Cu2HgSiSe4 in Pmn2_1, substitutional tin on the silicon site (Sn_Si), 1/4 substitution; M05-2X; computed largest energy gap near the Fermi level 3.502 eV; computed highest occupied to lowest unoccupied eigenvalue gap 3.502 eV
TaVWSi6 in Fmm2; r2SCAN; unit-cell edge length a 4.542 angstrom; b-axis length 7.899 angstrom; c lattice constant 13.58 angstrom; density 7.962 g/cm^3; average nearest-neighbor distance 2.587 angstrom; minimum atomic pair distance r_min 2.574 angstrom